Simulation summary

According to BEEF-vdW on rev-vdW-DF2 geometries, an ordered monolayer of the phosphonic acid C8H19O3P (R-PO(OH)2 → RPO3H* + ½ H2, R = octyl) on bare Cu(111) (5.21 molecules per nm², 2 per cell) (remark: this kind of calculation missed its lab check; such changes were mostly too negative) has a ΔΦ of -1.11 eV.

At the rev-vdW-DF2 level, an ordered monolayer of the aminosilane C10H17NSi (O-H* + R-SiMe2(NMe2) → O-SiMe2R* + HNMe2, R = phenyl) on hydroxyl-covered (0001) plane of α-phase Al$_{2}$O$_{3}$ with 15.3 × 10¹⁴ bridging OH groups per cm² (packing density 2.04 molecules/nm², 2 per supercell) (remark: this kind of calculation missed its lab check; such changes were mostly too negative) shows a ΔWF upon coating (vacuum-level offset, band bending not included) of 0.36 eV.

According to r2SCAN+rVV10 on rev-vdW-DF2 geometries, an ordered monolayer of the thiol C10H5F17S (R-SH → RS* + H*, R = 1H,1H,2H,2H-perfluorodecyl, H* on a surface anion) on bare monoclinic HfO2(001) (2.53 molecules per nm², 2 per cell) (remark: this kind of calculation missed its lab check; such changes were mostly too negative) has a ΔWF upon coating (vacuum-level offset, band bending not included) of 0.05 eV.